First-principles data

According to DFT-HSE06, SrCa$_2$PbTeSe$_3$ in Pm (remark: doubtful: it includes the strain energy of another functional's geometry) has an energy of mixing ΔE$_{mix}$ (reference states: SrCa$_2$PbTe$_4$ and SrCa$_2$PbSe$_4$, both in space group P2/m) of 23.52 meV per atom. According to DD-RSH-CAM, Li$_2$CdSnSe$_2$Te$_2$ in C2 has a computed E$_g$^dir of 2.138 eV. According to MACE-MPA-0 (machine-learned potential), CsScO$_2$ in P6$_3$/mmc (lattice fixed to that of CsLuO$_2$) (remark: without LO-TO splitting) has a highest optical phonon frequency at Γ of 489 cm⁻¹. According to LDA (VWN), hafnium disilicide in P6$_2$22 has a DOS near E$_F$ (about ±0.2 eV) of 0.355 states/eV per atom.